Calculations on an antiparallel bilayer of CdI2-type ZnBr2 midway between AbC AcB and AbC BaC stacking (stacking listed bottom to top, anions in uppercase) with r2SCAN+rVV10 (remark: not checked against measurements) yield a stacking energy with respect to AbC AcB of 10.94 meV per unit cell and a vdW gap d_vdW (atomic plane to atomic plane) of 3.389 Å.
Calculations on an antiparallel bilayer of CdI2-type ZnCl2 on PtS2 in AbC CbA stacking (sites lettered from the bottom, anions in capitals, strained to a common lattice) with r2SCAN+rVV10 (remark: not checked against measurements) yield a stacking energy with respect to AbC AcB of 57.36 meV per unit cell, a vdW gap d_vdW (atomic plane to atomic plane) of 3.695 Å and a potential step (top vacuum minus bottom vacuum) of 60.1 mV.
Calculations on an antiparallel bilayer of CdI2-type ZnCl2 on HfS2 in AbC CbA stacking (stacking sequence read from the bottom up, capital letters denote anions, lattice-matched by strain) with HSE06-D3(BJ) on r2SCAN+rVV10 geometries (remark: not checked against measurements; sensitive to the layer spacing, which this method didn't relax) yield a stacking energy with respect to AbC AcB of 76.03 meV per unit cell.
Calculations on PtSSe on SnS₂ with the Se plane at the interface (Se-Pt-S upward), AbC CbA stacking (stacking sequence read from the bottom up, capital letters denote anions, lattice-matched by strain) with optB86b-vdW (remark: not checked against measurements; sensitive to the choice of valence shells) yield a stacking energy with respect to AbC AcB of 81.39 meV per unit cell and a vdW gap d_vdW (atomic plane to atomic plane) of 3.670 Å.
Calculations on a bilayer of SnSSe (Se-Sn-S from the bottom) on ZrSe2 in AbC BaC stacking (sites lettered from the bottom, anions in capitals, strained to a common lattice) with HSE06-D3(BJ) on r2SCAN+rVV10 geometries (remark: not checked against measurements; sensitive to the layer spacing, which this method didn't relax) yield a stacking energy with respect to AbC AcB of 24.53 meV per unit cell.
Calculations on SnSSe on ZrS₂ with the S plane at the interface (S-Sn-Se upward), AbC CbA stacking (stacking sequence read from the bottom up, capital letters denote anions, lattice-matched by strain) with HSE06-D3(BJ) on r2SCAN+rVV10 geometries (remark: not checked against measurements; sensitive to the layer spacing, which this method didn't relax) yield a stacking energy with respect to AbC AcB of 114.01 meV per unit cell.
With r2SCAN+rVV10, we obtain for a bilayer of SnSSe (Se-Sn-S from the bottom) on SnSe2 in AbC CbA stacking (sites lettered from the bottom, anions in capitals, strained to a common lattice) (remark: not checked against measurements) a stacking energy with respect to AbC AcB of 84.35 meV per unit cell, a vdW gap d_vdW (atomic plane to atomic plane) of 3.908 Å and a potential step (top vacuum minus bottom vacuum) of -294.8 mV.
Calculations on a bilayer of SnSSe (Se-Sn-S from the bottom) on SnSSe (S-Sn-Se from the bottom) with its upper layer shifted 5/12 of the cell's long diagonal from AbC CbA stacking (sites lettered from the bottom, anions in capitals, AbC AcB is at 1/3) with r2SCAN+rVV10 (remark: not checked against measurements) yield a stacking energy with respect to AbC AcB of 9.67 meV per unit cell, a vdW gap d_vdW (atomic plane to atomic plane) of 3.251 Å and a potential step (top vacuum minus bottom vacuum) of 2.5 mV.
Calculations on monolayer SnSSe on monolayer PtSe₂, Se-Sn-S from the bottom, in the stacking halfway between AbC AcB and AbC BaC (stacking sequence read from the bottom up, capital letters denote anions, lattice-matched by strain) with optB86b-vdW (remark: not checked against measurements; sensitive to the choice of valence shells) yield a stacking energy with respect to AbC AcB of 15.17 meV per unit cell and a vdW gap d_vdW (atomic plane to atomic plane) of 3.102 Å.
With HSE06-D3(BJ) on r2SCAN+rVV10 geometries, we obtain for monolayer HfSSe on monolayer HfS₂, S-Hf-Se from the bottom, in the stacking halfway between AbC AcB and AbC BaC (stacking sequence read from the bottom up, capital letters denote anions, lattice-matched by strain) (remark: not checked against measurements; sensitive to the layer spacing, which this method didn't relax) a stacking energy with respect to AbC AcB of 17.86 meV per unit cell.
With optB86b-vdW, we obtain for an antiparallel bilayer of CaI2 midway between AbC AcB and AbC BaC stacking (sites lettered from the bottom, anions in capitals) (remark: not checked against measurements; sensitive to the choice of valence shells) a stacking energy with respect to AbC AcB of 17.17 meV per unit cell and a vdW gap d_vdW (atomic plane to atomic plane) of 3.566 Å.